First-principles data

single gas-phase pair of neutral Ne and Xe atoms, lowest-energy state found, with respect to the isolated atoms by scalar-relativistic CCSD(T) (remark: the same calculation in r2SCAN missed its lab check on noble gases' repulsion below 80 eV) → interatomic potential at 1.2 Å 42.38 eV, interatomic potential at 1.3 Å 29.75 eV, interatomic potential at 1.4 Å 21.53 eV, interatomic potential at 1.5 Å 15.89 eV, interatomic potential at 1.6 Å 11.79 eV, interatomic potential at 1.8 Å 6.419 eV
O-site F dopant in amorphous InGaZnO (In/Ga/Zn = 3/1/1), O site, pre-defect nearest-neighbor distances 1.96 Å (Zn), 2.06 Å (Zn), 2.08 Å (In), 2.14 Å (Zn) by HSE (remark: a learned potential made the glass; not checked against measurements; one site in one model; the ion has left its site, so it's more like an interstitial near a neutral vacancy) → transition level (1+/1−) below E<sub>c</sub> -0.83 eV
amorphous HfO<sub>2</sub> film surface with an areal OH density of 6.7/nm², reaction MoO2Cl2 → MoO2Cl* + Cl* at a full inhibitor layer of ethanol (bound by EtOH + OH* → C2H5O* + H2O; 5.9 per nm²), in-plane cell area 1.19 nm² by r2SCAN+rVV10 (remark: not checked against measurements; one patch of a glass that a learned potential made) → transition-state level, with the zero of energy at the separated reactants 0.40 eV, ΔE‡ (from the adsorbed state) 0.94 eV, inhibitor-induced shift in transition-state energy (inhibited minus uninhibited surface, each at its best site) 2.14 eV, ΔE, separated reactants → adsorbed products 0.34 eV
gas-phase dissociative electron attachment e⁻ + HfCl2(NEt2) → HfCl(NEt2) + Cl⁻ by B2GP-PLYP-D3(BJ)//ωB97X-D3(BJ) (remark: not checked against measurements; the spin-orbit correction may lower a closed shell slightly too much) → reaction threshold energy from thermochemistry at 0 K 1.68 eV
free-standing (101) slab of polar orthorhombic (Pca21) ZrO<sub>2</sub> with 4 cation layers, polar axis along c, 1×2 supercell, 1 O²⁻ transferred from the negative to the positive surface per 74 Å² by r2SCAN+rVV10 (remark: not checked against measurements; it may have no barrier to the lower form; only metastable) → layer-averaged cation Bader charge (cation layer 1, numbered from the positive face of the polarisation) 2.57 e, layer-averaged cation Bader charge (cation layer 2, numbered from the positive face of the polarisation) 2.65 e, layer-averaged cation Bader charge (cation layer 3, numbered from the positive face of the polarisation) 2.67 e, layer-averaged cation Bader charge (cation layer 4, numbered from the positive face of the polarisation) 2.60 e
atomic Cl adsorbed on α-cristobalite SiO2(101) with 4.9 NH2 per nm², 0.61 adsorbates per nm² by ωB97M-V//r2SCAN+rVV10 (remark: not checked against measurements; the surface is metastable, as it has a lower form) → adsorption energy, defined as E(adsorbate/surface) − E(surface) − E(free adsorbate) -0.60 eV, E(adsorbate/surface) − E(surface) − ½E(Cl<sub>2</sub>) 0.65 eV
gaseous GaH(NH2), name: amidohydridogallium by ωB97X-D3(BJ) → Ga Hirshfeld charge 0.29 e, partial charge (Hirshfeld) of the lone H on central Ga -0.12 e, Hirshfeld partial charge on the amido ligand -0.18 e, Hirshfeld atomic spin population of gallium 0.79, Hirshfeld spin on the terminal H bound directly to the central Ga 0.14, sum of Hirshfeld atomic spin populations over the amido ligand 0.07
a rearranged form of amorphous InGaZnO4 with OH, after adsorbing 1.7 HCl per nm², 1.16 nm² cell by r2SCAN+rVV10 (remark: a rebuilt layer, which a real surface needn't reach; one patch of a glass that a learned potential made) → HOMO level of the slab's upper half relative to vacuum -6.97 eV, LUMO level of the upper half of the slab relative to vacuum -4.65 eV
Si0.5Ge0.5(100)-(2×1), with one Cl on each dimer atom, etch step (*Ge)2GeCl2 → the surface without it + GeCl2(g) (GeCl2 leaving; once the site has reacted with 1 Cl2), at a site where one Ge atom starts bonded to Cl at 2.14, Cl at 2.25, Ge at 2.43, Ge at 2.53 Å, 1.22 nm² cell by HSE06-D3(BJ)//r2SCAN+rVV10 with a ωB97M-V cluster correction (remark: not checked against measurements; includes the strain of a crowded layer; one random arrangement of the alloy) → reaction energy with the products still adsorbed 0.58 eV
gaseous TaO2H, name: hydridodioxotantalum by B2GP-PLYP-D3(BJ)//ωB97X-D3(BJ) (remark: not checked against measurements; spin-contaminated) → vertical ionisation energy (VIE) 10.94 eV
HfSiO4 [I41/amd], interstitial H, charge 0, spin 1/2, about C2 symmetry, nucleus: H with 2 Si at 1.91 Å and 4 O at 1.92 to 2.04 Å, part of the defect and with the most spin by DD-PBE0 on HSE06 geometries (remark: this charge is never the stable one) → A<sub>iso</sub>(¹H) 1245 MHz, axial component b of the ¹H hyperfine tensor (with A∥ = a + 2b) -6.02 MHz, Voronoi atomic spin population ρ 0.597 electrons
Ru [P63/mmc], (10-10) surface, unreconstructed, terrace ending in a close pair of planes by GGA-PBEsol (remark: not checked against measurements) → surface energy σ 3.40 J/m²
silver [Fm-3m], In_Ag–Rh_Ag defect pair, supercell of 108 sites, pair distance 4.13 Å, ideal sites 4.11 Å apart, 4 shared host neighbours by PBEsol on rescaled r2SCAN geometries (remark: the same calculation in r2SCAN missed its lab check on indium's pairs in Cu and Ag; may not be converged with the k-mesh) → binding energy E<sub>b</sub> (positive values indicate an attractive interaction) -0.027 eV
wet chemical oxidation of the Ge-Sn bond in GeSn (cluster model GeH<sub>3</sub>-SnH<sub>3</sub>) by aqueous H<sub>2</sub>O<sub>2</sub>, oxidation in a single elementary step, 1 molar etchant, 3 more waters included explicitly by B3LYP-D4/C-PCM (remark: this method missed its lab check) → ΔG(lower → upper point) at T = 25 °C using the barrier-determining pair from ωB97M-V 148.2 kJ/mol
an isolated pair of neutral N and Cu atoms, lowest electronic state found, relative to the separate atoms by scalar-relativistic LDA (remark: not checked against measurements) → interatomic potential at 0.125 Å 9773.0 eV, interatomic potential at 0.15 Å 7058.5 eV, interatomic potential at 0.2 Å 3993.9 eV, interatomic potential at 0.25 Å 2466.4 eV, interatomic potential at 0.3 Å 1636.8 eV, interatomic potential at 0.35 Å 1141.7 eV
one W atom on free-standing pristine monolayer 1T-HfS2 by HSE06+rVV10 on r2SCAN+rVV10 geometries (remark: the same calculation in r2SCAN+rVV10 missed its lab check; may not be converged) → depth of the deepest binding site below the free-atom energy (positive if bound) 4.31 eV, energy at the penetration transition state, referenced to the free atom -1.67 eV